Q: What does r²SCAN give for amorphous Al0.47Si0.46La0.07Ox (remark: a learned potential made the glass)?
A: The calculated energy gap including band tails is 4.237 eV.

Task: estimate the HSE06 result for amorphous Si73La14Al13 oxide (remark: a learned potential made the glass).
Answer: calculated energy gap including band tails 5.833 eV

Q: What does HSE06 give for amorphous Al-Si-O-N (cation ratio Al:Si = 51:49, N/(N+O) = 0.28) (remark: a learned potential made the glass)?
A: The calculated energy gap including band tails is 4.392 eV.

Task: estimate the HSE06 result for amorphous Si0.7Sc0.22Al0.08Ox (remark: a learned potential made the glass).
Answer: calculated energy gap including band tails 5.840 eV

Q: What does HSE06 give for amorphous Al0.47Si0.29Ta0.19Ti0.05Ox (remark: a learned potential made the glass)?
A: The calculated energy gap including band tails is 4.750 eV.

Q: What does HSE06 give for amorphous Al0.52Si0.27Mg0.13Ti0.08Ox (remark: a learned potential made the glass)?
A: The calculated energy gap including band tails is 4.601 eV.

Task: estimate the r²SCAN result for amorphous Si0.64Y0.36Ox (remark: a learned potential made the glass).
Answer: calculated energy gap including band tails 4.828 eV

Q: What does HSE06 give for amorphous Si-Al-O-N (cation ratio Si:Al = 52:48, N/(N+O) = 0.22) (remark: a learned potential made the glass)?
A: The calculated energy gap including band tails is 4.517 eV.

Q: What does HSE06 give for amorphous Si0.44Y0.34Mg0.12La0.1Ox (remark: a learned potential made the glass)?
A: The calculated energy gap including band tails is 5.627 eV.

Task: estimate the r²SCAN result for amorphous Si0.71La0.29Ox (remark: a learned potential made the glass).
Answer: calculated energy gap including band tails 4.603 eV

Q: What does HSE06 give for amorphous Si77Y13Mg5Ta5 oxynitride with 17% N (remark: a learned potential made the glass)?
A: The calculated energy gap including band tails is 4.267 eV.

Q: What does HSE06 give for amorphous Sr-Si-Al-O-N (cation ratio Sr:Si:Al = 42:37:21, N/(N+O) = 0.37) (remark: a learned potential made the glass)?
A: The calculated energy gap including band tails is 3.556 eV.

Q: What does HSE06 give for amorphous Si-Y-Mg-O-N (cation ratio Si:Y:Mg = 63:19:18, N/(N+O) = 0.36) (remark: a learned potential made the glass)?
A: The calculated energy gap including band tails is 4.463 eV.

Task: estimate the HSE06 result for amorphous Mg-Si-O-N (cation ratio Mg:Si = 50:50, N/(N+O) = 0.12) (remark: a learned potential made the glass).
Answer: calculated energy gap including band tails 4.604 eV

Q: What does HSE06 give for amorphous Al-Si-La-O-N (cation ratio Al:Si:La = 51:44:5, N/(N+O) = 0.15) (remark: a learned potential made the glass)?
A: The calculated energy gap including band tails is 4.718 eV.

Task: estimate the HSE06 result for amorphous Mg-Si-La-O-N (cation ratio Mg:Si:La = 49:43:8, N/(N+O) = 0.08) (remark: a learned potential made the glass).
Answer: calculated energy gap including band tails 4.578 eV

Q: What does HSE06 give for amorphous Si-Al-La-O-N (cation ratio Si:Al:La = 51:30:19, N/(N+O) = 0.39) (remark: a learned potential made the glass)?
A: The calculated energy gap including band tails is 4.193 eV.

Task: estimate the HSE06 result for amorphous Al44Si42Y14 oxide (remark: a learned potential made the glass).
Answer: calculated energy gap including band tails 5.595 eV

Task: estimate the HSE06 result for amorphous Al57Si43 oxynitride with 39% N (remark: a learned potential made the glass).
Answer: calculated energy gap including band tails 4.095 eV

Task: estimate the HSE06 result for amorphous Mg0.46Si0.44Ti0.1Ox (remark: a learned potential made the glass).
Answer: calculated energy gap including band tails 4.580 eV

Task: estimate the HSE06 result for amorphous La2O3 (remark: a learned potential made the glass).
Answer: calculated gap including band-tail states 4.76 eV

Task: estimate the r²SCAN result for amorphous Si-Sr-O-N (cation ratio Si:Sr = 60:40, N/(N+O) = 0.08) (remark: a learned potential made the glass).
Answer: calculated energy gap including band tails 3.871 eV

Task: estimate the HSE06 result for amorphous silicon-nitrogen-oxygen (36.4 at.% Si, 18.2 at.% N and 45.5 at.% O) (remark: a learned potential made the glass).
Answer: calculated gap including band-tail states 5.45 eV

Task: estimate the HSE06 result for amorphous SiAlTaOx (Si:Al:Ta = 83:12:5) (remark: a learned potential made the glass).
Answer: calculated energy gap including band tails 5.438 eV